At the r2SCAN+rVV10 level, rhombohedral ErTmN<sub>2</sub> (space group R-3m) shows a crystal density of 10.99 g/cm^3 and a signed distance to the hull of all other phases (positive above) of 0 meV per atom.
According to r2SCAN, hexagonal caesium hexachlorotantalate (space group P6<sub>3</sub>mc) has a crystal density of 3.12 g/cm^3, a signed distance to the hull of all other phases (positive above) of 11 meV per atom and a cohesion energy of 3.90 eV atom⁻¹.